{"formula": "Ca₂Ag₂Al₃Ga₃ intermetallic", "sg": "C2, No. 5", "xc": "LDA", "remark": "doubtful: it includes the strain energy of another functional's geometry", "CaAgGa₃–CaAgAl₃ mixing energy (I4mm endmembers as reference) [meV/atom]": -50.42}